First-principles data

β-Ga2O3 in C2/m, H–F defect pair (H_i–F_O), net charge 0, oxygen site of coordination number 3, defect symmetry C1 by RPBE at r2SCAN's lattice → shortest H–Ga bond length at the defect 1.615 Å, shortest F–Ga bond length at the defect 1.970 Å
zinc-blende GaP in F-43m, interstitial H, charge -1, C3v symmetry by PBEsol at r2SCAN's lattice → H–Ga bond length at the defect (64-site supercell, single k-point) 1.740 Å